compound  system  theory  effective coordination number of Y  mean bond length of Y [Å]  effective coordination number of Hf  mean bond length of Hf [Å]  effective coordination number of Zr  mean bond length of Zr [Å]
antipolar orthorhombic (Pbca) Hf0.5Zr0.5O2 with Y on 12.5% of the cation sites and compensating vacancies on 3.12% of the O sites  clamped to the polar phase's (111) plane at 0% biaxial strain, in its own lowest orientation, one quasi-random Hf14Zr14Y4O62 cell  r2SCAN+rVV10  6.7  2.281  6.6  2.123  6.6  2.141